melt-quenched amorphous Ta₂O₅ by r2SCAN+rVV10 (remark: a learned potential made the glass; this method failed its lab check; its conductivities tend to be low) -> thermal conductivity at 600 K from Allen-Feldman theory 0.813 W/mK
melt-quenched amorphous Si₀.₆₃₉N₀.₃₆₁:H (17 at.% H, mass density 2.178 g cm⁻³) by r2SCAN+rVV10 (remark: a learned potential made the glass; this method failed its lab check; its conductivities tend to be low) -> thermal conductivity at 600 K from Allen-Feldman theory 0.814 W/mK
amorphous Sb28Si27Se35Te10 by r2SCAN+rVV10 (remark: a learned potential made the glass; this method failed its lab check; its conductivities tend to be low) -> thermal conductivity at 100 K from Allen-Feldman theory 0.125 W/mK, thermal conductivity at 150 K from Allen-Feldman theory 0.132 W/mK, thermal conductivity at 200 K from Allen-Feldman theory 0.135 W/mK, thermal conductivity at 250 K from Allen-Feldman theory 0.137 W/mK, thermal conductivity at 400 K from Allen-Feldman theory 0.139 W/mK, thermal conductivity at 500 K from Allen-Feldman theory 0.140 W/mK
melt-quenched amorphous Hf₂₄.₆Al₁₀.₂Sc₆.₁O₂₉.₅N₂₉.₅ by r2SCAN+rVV10 (remark: a learned potential made the glass; this method failed its lab check; its conductivities tend to be low) -> thermal conductivity at 100 K from Allen-Feldman theory 0.370 W/mK, thermal conductivity at 150 K from Allen-Feldman theory 0.519 W/mK, thermal conductivity at 200 K from Allen-Feldman theory 0.639 W/mK, thermal conductivity at 250 K from Allen-Feldman theory 0.729 W/mK, thermal conductivity at 400 K from Allen-Feldman theory 0.880 W/mK, thermal conductivity at 500 K from Allen-Feldman theory 0.929 W/mK